amorphous InGaZnO4 (cooled at 270 K/ps), In atom (with a share of the trapped electrons; neighbours O at 2.06, 2.15 and 2.23 Å; nearest metal Ga at 2.57 Å; 3.79 Å from the defect) at interstitial H (charge -1; as a hydroxyl; nearest metals Zn at 2.6 Å, Zn at 2.7 Å, Zn at 2.8 Å, In at 2.9 Å and In at 3.3 Å); HSE06 on r2SCAN geometries (remark: such values missed their lab check, which had only other elements; a learned potential made the glass; metals trap two of the electrons, and in HSE06 such forms are almost never as stable as charge +1; includes a lasting rearrangement of the glass); ¹¹⁵In NQCC (C_Q) -375 MHz; electric-field-gradient (EFG) asymmetry η 0.33